Simulation summary

Task: estimate the r²SCAN+rVV10 on r²SCAN geometries result for one impact of a neutral 25 eV Ar atom on initially bare Si(100), with buckled dimers (p(2×2)), after adding 10.2 Cl per nm² (incident along the normal, aimed at a point 0.1 Å from the highest atom, which is Cl, on a line that passes 0.10 Å from Cl 1.0 Å above the top and 1.68 Å from Si at the top, slab at 0 K) (remark: not checked against measurements; a longer run might end differently; one trajectory, not a mean).
Answer: total-energy difference, final state (relaxed slab, departed species at rest) minus initial state (undisturbed slab, free projectile) 3.69 eV

Task: estimate the DFT (r2SCAN) result for one impact of a neutral 50 eV Ne atom on bare monoclinic HfO2(-111) (incident along the normal, aimed at a point 0.1 Å from the highest Hf atom, on a line that passes 1.69 Å from O at the top and 0.10 Å from Hf 0.9 Å below the top, slab at 0 K) (remark: not checked against measurements; the pseudopotentials make the closest collision's repulsion too high; one trajectory, not a mean; too near zero to tell its sign).
Answer: total-energy difference, final state (relaxed slab, departed species at rest) minus initial state (undisturbed slab, free projectile) 0.11 eV

Q: What does PBEsol on r²SCAN geometries give for one impact of a neutral 25 eV Ar atom on Si0.5Ge0.5(100)-(2×1), with one Cl on each dimer atom (incident along the normal, aimed at a point 0.1 Å from the middle of the widest gap between the top atoms, on a line that passes 1.85 Å from Ge 1.2 Å below the top and 0.23 Å from Ge 2.5 Å below the top, slab at 0 K) (remark: not checked against measurements; one trajectory, not a mean)?
A: The total-energy difference, final state (relaxed slab, departed species at rest) minus initial state (undisturbed slab, free projectile) is 5.57 eV.